PW91 gives O3-sodium cobalt oxide(112̄0) (space group R3̄m, #166) (5.9 Å thick film) an EA of 3.4 eV.

MACE-MPA-0 (machine-learned potential) predicts that the (110) surface of Sc2InGaN4 (space group P4/mmm) (6.7 Å film) has a surface energy γ of 1.0 J/m2.